Computed values

HSE06 predicts that titanium monosulfide (TiS) (No. 187) (under an applied pressure of 8 GPa) has a calculated band gap of 0.00 eV.
MACE-MPA-0 (machine-learned potential) predicts that Ag2CuAsO4 (P1) has an E_form of -0.78 eV/atom.
LDA predicts that C27H20OS2 (P-1) has an effective mass of electrons of 5.11 m₀.
PBEsol gives CaPbY4O8 (No. 216) a static k value of 14.3.
PBEsol+DMFT predicts that Ni3Te4 (No. 12) (lattice parameters set to Sn3Te4 values) has a largest persistent d-electron local moment in the paramagnet of 0.117 μB, a largest instantaneous d-shell moment m_inst of 1.034 μB and a quasi-particle mass in units of the bare band mass of 1.371.
r2SCAN predicts that Sc2Ni9Ga (No. 123) ((001)-plane biaxial strain: -2.4%) has a DOS near E_F (about ±0.4 eV) of 0.619 states/eV per atom, a DOS spin polarization near E_F of -52.83 % and a largest local magnetic moment (spin contribution) of 0.398 μB.
AM05 gives CrNi6Sn (P4/mmm) (remark: doubtful: it includes the strain energy of another functional's geometry) an E_form of -0.08 eV/atom.
SevenNet-0 (machine-learned potential) predicts that Mg3Lu4Al (No. 123) has a C44 of 20.62 GPa, a Poisson's ratio ν_H in the Hill approximation of 0.363, a polycrystalline longitudinal elastic wave velocity v_l of 3.177 km s⁻¹, a transverse wave speed c_T in a polycrystalline solid of 1.471 km s⁻¹ and a Debye temperature derived from elastic moduli of 169.0 K.
DD-RSH-CAM gives LiCdPS4 (No. 82) a calculated smallest valence-to-conduction band gap at the same k-point of 5.176 eV.
r2SCAN gives MgTi4N5 (No. 71) a lattice constant a of 3.001 Å, a b-axis lattice constant of 4.225 Å, a unit cell dimension c of 15.01 Å, a crystal density of 4.986 g/cc and an average nearest-neighbor distance ⟨d_NN⟩ of 2.108 Å.
BLYP predicts that Pb2LaTaO6 (No. 148) has a volume per atom of 16.5 Å3/atom.
r2SCAN predicts that Pb2AlBiO6 (No. 87) has a reciprocal of the direction-averaged inverse hole effective mass of 0.840 m₀.